* 33R-SiC (R3m), +0.5% biaxial strain in the (11-20) plane: GFN1-xTB (tight binding) theoretical bandgap energy 2.25 eV; vs observed: unstrained SiC (33R, R3m): band gap = 3.0 eV (4.2 K)
* Zr₂FeZn (P4/mmm): PBEsol+SOC total magnetic moment per atom 0.11 μ_B/atom